Calculated properties

[LAK on r²SCAN geometries] amorphous mixed oxide of indium, gallium and zinc in the atomic proportions 1:2:1, O atom (bonded to 2 In and 1 Zn at 1.93 to 2.22 Å), quenched, defect-free, sample ID 4 (remark: such values missed their lab check; a learned potential made the glass): NQCC C_Q for ¹⁷O = 2.52 MHz
[LAK on r²SCAN geometries] reduced-density amorphous InGaZnO4 (ρ = 4.75 g cm⁻³), O atom (bonded to 2 In and 1 Zn at 1.90 to 2.10 Å), quenched, defect-free, sample ID 6 (remark: such values missed their lab check; a learned potential made the glass): NQCC C_Q for ¹⁷O = 4.68 MHz
[HSE06 on r²SCAN geometries] amorphous In-Ga-Zn oxide (In:Ga:Zn = 2:1:1), O atom (bonded to 2 In, 1 Ga and 1 Zn at 1.93 to 2.42 Å), defect-free, quenched sample 4 (remark: such values missed their lab check; a learned potential made the glass): NQCC C_Q for ¹⁷O = -2.11 MHz
[DFT (r2SCAN)] amorphous mixed oxide of indium, gallium and zinc in the atomic proportions 10:1:1, O atom (bonded to 4 In; 2.94 Å from the defect) at an O vacancy holding one H (charge -1; as H on metal; the missing O was bonded to 3 In; nearest metals In at 2.1 Å, In at 2.2 Å, In at 2.4 Å, Ga at 2.9 Å and In at 3.5 Å) (remark: such values missed their lab check; a learned potential made the glass; it may ionize in a larger cell; metals trap two of the electrons, and in HSE06 such forms are almost never as stable as charge +1; includes a lasting rearrangement of the glass; the sign means little, as η is near 1): NQCC C_Q for ¹⁷O = 1.90 MHz, quadrupole asymmetry parameter η = 0.96